First-principles data

| Crystal | Symmetry | System | Theory | Remark | Result |
|---|---|---|---|---|---|
| bare Ru(0001) | - | reaction Hf(MeCp)2Me(OMe) → C14H19HfO* + H* (by C-H scission; Hf(MeCp)2Me(OMe) = methoxo(methyl)bis(methylcyclopentadienyl)hafnium) at a full inhibitor layer of (dimethylamino)trimethylsilane (bound by SiMe3(NMe2) → SiC5H14N* + ½ H2; 1.9 per nm²), less one molecule per cell,, 1.57 nm² cell | r²SCAN+rVV10 | an unconfirmed saddle; other bonds change too; the inhibitors move aside, over an unknown barrier | Bader charge on the reacting C atom in the transition state -0.45 e; Bader charge on the reacting H atom in the transition state -0.04 e |
| O-covered Mo(110) (0.50 ML, threefold sites, 2×1) | - | O atom (bonded to C, and to 2 Mo of the surface) of intact adsorbed acetone, coverage 0.89 per nm² | r²SCAN+rVV10 | - | bonded O–C distance 1.25 Å; shortest adsorbate–surface O–Mo distance 2.19 Å; d_max(O–Mo) to the surface 2.26 Å; height relative to the topmost heavy atom of the surface before adsorption 0.7 Å |
| gaseous SnH3(SiMe3) | - | name: trihydrido(trimethylsilyl)tin | ωB97M-V without VV10//ωB97X-D3(BJ) | - | dipole moment μ 1.90 D |
| InGaZnO4 (amorphous, quench rate = 3 K/ps) | - | In atom (bonded to 6 O; 2.63 Å from the defect) at interstitial H (charge -1; as a hydroxyl; nearest metals Zn at 2.3 Å, Zn at 2.5 Å, In at 2.6 Å, In at 2.6 Å and Ga at 3.0 Å) | DFT (r2SCAN) | such values missed their lab check, which had only other elements; a learned potential made the glass; it may ionize in a larger cell; metals trap two of the electrons, and in HSE06 such forms are almost never as stable as charge +1 | C_Q(¹¹⁵In) 206 MHz; asymmetry ηQ of the quadrupole coupling tensor 0.51 |
| a-SiO2 | - | reaction Si-O + CH3OH → Si-OCH3 + H-O of one molecule with one Si-O bond, at one 1.62 Å bond picked for a low product, with the attacked Si bonded to 4 O, and the leaving O to 2 Si at an angle of 143° to the bond | PBE0-D3(BJ) on r²SCAN+rVV10 geometries | a learned potential made the glass | calculated HOMO–LUMO gap at Γ of the initial molecule-free cell 8.24 eV; calculated cell bandgap at the Γ point with the molecule adjacent, prior to reaction 6.98 eV; calculated HOMO–LUMO gap of the transition-state cell at Γ 7.91 eV; calculated Γ-point band gap of the product supercell 7.85 eV |
| dissociation of adsorbed CH3O into adsorbed CH3 and O on Ir(211) | - | - | optB88-vdW//rev-vdW-DF2 | not checked against measurements | reaction energy for separately adsorbed reactants and products -0.63 eV |
| polar orthorhombic HfO2 (space group Pca2₁) | - | (011) film at +2% biaxial strain, lowest unconstrained path found for polarization reversal in 32 formula units | HSE06 on r²SCAN+rVV10 geometries | - | calculated band gap Eg (at the transition state) 6.09 eV |
| single Mn atom on freestanding 1T-HfSe2 monolayer with one Se vacancy in the top Se layer | - | where it lands from below | r²SCAN+rVV10 | - | Bader charge of Mn 0.37 e; shortest Mn-Se distance 2.35 Å; shortest Mn-Hf distance 2.84 Å |
| gaseous SiClBr | - | name: bromochlorosilylene | binary-encounter-Bethe (BEB) theory on Hartree-Fock orbitals with an ωB97M-V threshold | not checked against measurements | σ_max (total electron-impact ionization) 10.3 Å²; electron energy at the peak of the ionisation cross section 62 eV |
| gaseous AsO(OH)2⁻ | - | singlet, anion of: dihydroxooxoarsenic | ωB97X-D3(BJ) | - | distance from the As centre to the nearest ligand O atom 1.667 Å; longest center-to-ligand As–O distance 1.846 Å; narrowest O–As–O angle 98 degrees; maximum O–As–O valence angle 100 degrees |
| Te substitutional at the Mo site of freestanding single-layer 2H-MoTe2 | - | - | r²SCAN+rVV10 | such values missed their lab check | (0/−1) CTL above the VBM 0.71 eV; (0/−1) CTL below the CBM 0.46 eV; (0/-1) charge transition level relative to the vacuum level -4.36 eV; (−1/−2) CTL above the VBM 1.58 eV; (−1/−2) CTL below the CBM -0.41 eV; (-1/-2) charge transition level relative to the vacuum level -3.49 eV |
| non-crystalline In–Ga–Zn oxide with [In]:[Ga]:[Zn] = 4:2:3 | - | O atom (bonded to 1 In, 2 Ga and 1 Zn; 3.55 Å from the defect) at interstitial H (charge -1; as H on metal; nearest metals In at 1.8 Å, In at 2.0 Å, Ga at 2.8 Å, Zn at 3.3 Å and Zn at 3.4 Å) | LAK on r²SCAN geometries | such values missed their lab check; a learned potential made the glass; usually not the lowest form at this charge; includes a lasting rearrangement of the glass | ¹⁷O quadrupole coupling constant (C_Q) 1.64 MHz |
| amorphous Ga2O3 | - | O atom (bonded to 3 Ga; 3.91 Å from the defect) at an O vacancy holding one H (charge +1; as H on metal; the missing O was bonded to 4 Ga; nearest metals Ga at 1.8 Å, Ga at 2.1 Å, Ga at 2.2 Å, Ga at 2.3 Å and Ga at 3.4 Å) | HSE06 on r²SCAN geometries | such values missed their lab check; a learned potential made the glass | ¹⁷O quadrupole coupling constant (C_Q) 6.10 MHz |
| NiAl | Pm-3m | freestanding 0.72 nm (100) film, 5 atomic layers, both faces Al-terminated, with 6.1 F atoms/nm² adsorbed in an ordered layer on the top face, 300 K, current along [010] | RPBE on rescaled r²SCAN geometries | not checked against measurements | ballistic conductance per unit width G/W 7.59 G₀/nm; Sharvin conductance per unit cross section GSh/A 0.806 ×10¹⁵ S/m²; ballistic conductance per area normalized to the bulk value 0.835; σ/σ_bulk (same constant τ) 0.860 |
| free-standing porous graphene (one hexagon of six atoms removed, all 6 edge atoms singly H-terminated) with one NH3 molecule on it | - | in its physisorption well | r²SCAN+rVV10 | - | longest N-H bond length in the molecule 1.017 Å; maximum atomic displacement Δr_max within the membrane 0.03 Å; total spin moment Ms 0.00 μ_B |
| amorphous In-Ga-Zn oxide (In:Ga:Zn = 1:1:4) | - | Zn atom (bonded to 5 O; to 4 O without the defect; 3.38 Å from the defect) at interstitial H (charge -1; as a hydroxyl; nearest metals Zn at 2.2 Å, Zn at 2.3 Å, In at 2.5 Å, Zn at 2.7 Å and Zn at 2.9 Å) | DFT (r2SCAN) | not checked against measurements; a learned potential made the glass; metals trap two of the electrons, and in HSE06 such forms are almost never as stable as charge +1; includes a lasting rearrangement of the glass; without the cell's charged background, about 0.2 eV higher per unit of positive charge; with the core hole its sign may differ | initial-state zinc 1s core-electron binding energy minus its mean value in the film without defects -0.16 eV; change in the atom's initial-state Zn 1s binding energy on introducing the defect -0.42 eV |
| Hf(OiPr)4 adsorbed on W(110), with half a layer of O in threefold hollows (2×1) | - | coverage 0.59 per nm², intact | r²SCAN+rVV10 | - | min. d(Hf–O), adsorbate Hf to surface O 2.17 Å; min. d(O–W), adsorbate O to surface W 2.11 Å; largest Hf-O bond length change upon adsorption 0.220 Å; largest C-O bond length change upon adsorption 0.056 Å; largest C-H bond length change upon adsorption 0.043 Å |
| one Cu atom on free-standing monolayer 1H-MoS2 with two S vacancies, one in each face and as close as they can be | - | where it lands | r²SCAN+rVV10 | - | Bader charge of Cu 0.15 e; μ_Cu (Hirshfeld) 0.06 μ_B; total magnetization 1 μ_B; shortest Cu-Mo distance 2.58 Å |
| hydroxylated α-Al2O3(0001), with 15.3 bridging OH per nm² | - | N atom (in C8H24N4Ta; bonded to 2 C and Ta; accepting an H bond from O; one of 4 alike) of the adsorbed product of the step O-H* + Ta(NMe2)5 → O-Ta(NMe2)4* + HNMe2, coverage 0.73 per nm² | HSE06 ΔSCF on r²SCAN+rVV10 geometries | its lab check passed, but had no case like this; the product may have lower forms | N 1s core-level binding energy (CLBE, from the surface's pre-adsorption vacuum level, aligned to one measured peak) 401.79 eV |
| RhSi | Pnma | B interstitial migration, in the fastest direction, along [100], under 1 bar each of B2H6 and H2, as if the solution stayed dilute and no compound formed | r²SCAN+rVV10 + harmonic transition-state theory on rescaled r²SCAN geometries and vibrations | not checked against measurements; beyond the dilute limit, so only a formal value | log₁₀[Φ/(atoms m⁻¹ s⁻¹)] at 800 °C 17.6 |
| reaction 7/12 NbSi2(s) + SiH3N(CH3)2(g) → 1/4 Si3N4(s) + 7/12 NbC(s) + 17/12 SiC(s) + 9/2 H2(g) | - | - | rev-vdW-DF2 | not checked against measurements | ZPE-uncorrected reaction energy (electronic energies only) -1.66 eV; Gibbs reaction energy at 200 °C, all gases at 1 bar each -3.95 eV; Gibbs reaction energy at 300 °C, all gases at 1 bar each -4.28 eV; Gibbs reaction energy at 400 °C, all gases at 1 bar each -4.62 eV |
| bare Co(0001) surface | - | inhibitor layer of (dimethylamino)trimethylsilane (bound by SiMe3(NMe2) → SiC5H14N* + ½ H2), 1.47 nm² cell | RPBE//r²SCAN+rVV10 | r2SCAN+rVV10 missed its lab check on layers' densities and losses | mean reaction energy of the molecules added between 0 and 0.7 per nm² 1.02 eV; mean reaction energy of the molecules added between 0.7 and 1.4 per nm² 1.36 eV; mean reaction energy of the molecules added between 1.4 and 2 per nm² 1.55 eV; mean reaction energy of the molecules added between 2 and 2.7 per nm² 3.17 eV |
| the gas-phase dissociative electron attachment e⁻ + MoCpMe(CO)3 → MoMe(CO)3⁻ + Cp | - | - | B2GP-PLYP-D3(BJ)//ωB97X-D3(BJ) | not checked against measurements | 0 K thermochemical threshold energy 1.42 eV |
| AlN | P63mc | (0001) I1 intrinsic stacking fault | HSE06 on r²SCAN geometries | not checked against measurements | planar fault energy 116 mJ/m² |